Calculations on intermetallic NbVFe in Imma (+2.4% biaxial strain in the (010) plane, other dimensions held) with PET-OMat-S (machine-learned potential) yield an energy relative to the unstrained cell of 17.64 meV/atom and a mean in-plane stress, positive in tension of 7.959 GPa. Calculations on In4SSe3 in R3m (+1% biaxial strain in the (0001) plane) with r2SCAN+D3(BJ) yield an energy relative to the unstrained cell of 1.564 meV/atom and a mean in-plane stress, positive in tension of 0.856 GPa. With DFT (r2SCAN), we obtain for GeSi3 in P-4m2 (-0.75% biaxial strain in the (001) plane) an energy relative to the unstrained cell of 1.326 meV/atom and a mean in-plane stress, positive in tension of -1.328 GPa. Calculations on RbMgAgTe2 in I-4m2 (+0.5% uniaxial strain along [001]) with DFT (r2SCAN) yield an energy relative to the unstrained cell of 0.080 meV/atom and a uniaxial stress, positive in tension of 0.154 GPa. With DFT-PBEsol, we obtain for AlAs3Ga3P in Pmm2 (+1% biaxial strain in the (001) plane) an energy relative to the unstrained cell of 1.596 meV/atom and a mean in-plane stress, positive in tension of 1.146 GPa. With rigid-ion Morse (force field), we obtain for wurtzite ZnO in P63mc (+2.4% biaxial strain in the (10-10) plane) an energy relative to the unstrained cell of 6.722 meV/atom and a mean in-plane stress, positive in tension of 3.917 GPa. With DFT-PBEsol, we obtain for C3In2N6 in C2/m (-1.5% uniaxial strain along [100]) an energy relative to the unstrained cell of 0.582 meV/atom and a uniaxial stress, positive in tension of -1.091 GPa. With DFT (r2SCAN), we obtain for zinc-blende CdTe in F-43m (+3% shear strain between [001] and [110]) an energy relative to the unstrained cell of 1.966 meV/atom and a shear stress of 0.595 GPa. Calculations on KSr2O6I in R-3 (-0.75% biaxial strain in the (11-20) plane) with DFT-PBEsol yield an energy relative to the unstrained cell of 0.561 meV/atom and a mean in-plane stress, positive in tension of -0.777 GPa. Calculations on M-YTaO4 in C2/c (+2% uniaxial strain along [100]) with r2SCAN+SOC yield an energy relative to the unstrained cell of 2.681 meV/atom and a uniaxial stress, positive in tension of 3.291 GPa. Calculations on Bi2O2Se in I4/mmm (-1.5% biaxial strain in the (110) plane) with WC yield an energy relative to the unstrained cell of 4.881 meV/atom and a mean in-plane stress, positive in tension of -2.845 GPa. With PET-OMat-S (machine-learned potential), we obtain for YAlF6 in Fm-3m (+3% biaxial strain in the (001) plane) an energy relative to the unstrained cell of 20.72 meV/atom and a mean in-plane stress, positive in tension of 6.325 GPa.